Computed values

Compound & System & Functional & Remark & ΔEB(C 1s) relative to the free Hhfac molecule's C bonded to 3 F and C (non-H neighbours at 1.32, 1.34, 1.35 and 1.54 Å) [eV] \\
\hline
β-Si3N4 (0001) with surface densities of 6.0 nm⁻² for NH2 and 6.0 nm⁻² for NH & C atom (bonded to 3 F and C; C-F 1.34 to 1.35 Å, C-C 1.53 Å) of intact adsorbed hexafluoroacetylacetone (enol), coverage = 0.67/nm2 & HSE06 ΔSCF on r2SCAN+rVV10 geometries & not checked against measurements; at best metastable, as a reacted form is lower; less sure, as electrons probably drifted into a level that the hole pulls down & -3.20 \\